First-principles data

wurtzite CdSe, substitutional ruthenium on the cadmium site by r²SCAN+rVV10 with HSE06 band edges (remark: spin-orbit coupling matters here, and is left out; less sure for a partly filled d or f shell) => transition level above valence band (+2/+1) 0.54 eV, transition level below conduction band (+2/+1) 1.04 eV, transition level above valence band (+1/0) 0.90 eV, transition level below conduction band (+1/0) 0.69 eV
gaseous FeCp(CO), name: carbonyl(cyclopentadienyl)iron by binary-encounter-Bethe (BEB) theory on Hartree-Fock orbitals with an ωB97M-V threshold (remark: not checked against measurements; Hartree-Fock's electronic state may differ from DFT's) => electron-impact ionization rate coefficient (Maxwellian electrons, kT = 2 eV) 6.8e-16 m³/s, electron-impact ionization rate coefficient (Maxwellian electrons, kT = 3 eV) 4.1e-15 m³/s, electron-impact ionization rate coefficient (Maxwellian electrons, kT = 5 eV) 2.2e-14 m³/s, electron-impact ionization rate coefficient (Maxwellian electrons, kT = 10 eV) 1.1e-13 m³/s
Ga(OH)₂(H₂O)–OGa(OH)₂(H₂O) in an aqueous environment, before any attack on the bond shown by the dash, its lowest tautomer has a proton moved by ωB97M-V/SMD//B3LYP-D4 => Ga-O Wiberg bond order (bond to the leaving group) 0.45, intrinsic atomic orbital charge on the central Ga 1.41 e, intrinsic atomic orbital charge on the leaving O -0.82 e, HOMO energy -10.924 eV, LUMO energy (may be a diffuse state) 0.273 eV
amorphous InGaZnO_x (In/Ga/Zn molar ratio 1/1/2), O atom (bonded to 4 In; 2.77 Å from the defect) at an O vacancy holding one H (charge +1; as H on metal; the missing O was bonded to 2 In and 2 Zn; nearest metals Zn at 1.8 Å, In at 2.1 Å, In at 2.3 Å, Zn at 2.5 Å and In at 3.1 Å) by r²SCAN (remark: such values missed their lab check; a learned potential made the glass) => quadrupole coupling C_Q of ¹⁷O 4.55 MHz, field-gradient asymmetry η 0.73
Hf₀.₅Zr₀.₅O₂ (polar orthorhombic, No. 29) doped with Y on 3.12% of cation sites and H on 1.56% of anion sites, 0 GPa, Zr₁₆Hf₁₅YO₆₃H quasirandom supercell, single configuration by r²SCAN+rVV10 (remark: not checked against measurements) => lattice constant a 5.255 Å, lattice constant b 5.047 Å, lattice constant c 5.074 Å
wz-AlN with a cation-site Ga concentration of 66.7%, 0 GPa, Ga₃₂Al₁₆N₄₈ quasirandom supercell, single configuration by r²SCAN+rVV10 => static permittivity perpendicular to c (at fixed strain) 8.90, static permittivity along c (at fixed strain) 9.96
clean strained Si(001)-(2×1), ε∥ = −1.5%, reaction SiH2Cl2(g) → SiHCl2* + H* (dissociative adsorption) at the two atoms of one dimer (bare Si and bare Si), cell cross-section 2.29 nm² parallel to the surface by r²SCAN+rVV10 => length of the new Si-Si bond in the product 2.32 Å, length of the new H-Si bond in the product 1.49 Å
SiBr2I2 adsorbed on Si-terminated tetragonal WSi2(112) by r²SCAN+rVV10//rev-vdW-DF2 (remark: the same calculation in rev-vdW-DF2 missed its lab check on binding energies; an adsorbate has partly split; a pose with a barely broken bond is lower; some starts fell apart, so it may be short-lived) => harmonic free energy of adsorption at 10 Pa (200 °C) 0.18 eV, harmonic free energy of adsorption at 10 Pa (300 °C) 0.44 eV, harmonic free energy of adsorption at 10 Pa (400 °C) 0.69 eV